Computed values

Q: What does LAK on r²SCAN geometries give for a Zn atom (bonded to 4 O at 1.89 to 2.22 Å) in amorphous InGaZnO$_{4}$ cooled from the melt at 270 K/ps (defect-free, quenched sample 5) (remark: such values missed their lab check; a learned potential made the glass)?
A: The ⁶⁷Zn quadrupolar coupling constant C_Q is 43.4 MHz.